Simulation summary

SCAN run on NbHf₄ (#164), at p = 2 GPa finished: density of states N(E) averaged over approximately EF ± 0.2 eV = 0.784 states/eV per atom
PBE+D3(BJ) run on Al₂B₄N₅P (#38) finished: a = 6.378 Å, cell length b = 8.104 Å, c-axis length = 5.867 Å, crystal density = 2.171 g cm⁻³, average nearest-neighbor distance ⟨dNN⟩ = 1.484 Å
rVV10 run on ordered TiGa₀.₅Al₀.₅ (#123), +4.5% strain applied along the [110] axis finished: density of states N(E) averaged over approximately EF ± 0.2 eV = 0.867 states/eV per atom, mean magnitude of the group velocity on the Fermi surface = 3.376 10⁵ m/s
PBE run on ZrWN₂ (#194) finished: crystal density = 11.14 g cm⁻³, average nearest-neighbor distance ⟨dNN⟩ = 2.231 Å, a = 2.974 Å, c-axis length = 11.80 Å, avg. NN distance at the Zr site (6 neighbors) = 2.333 Å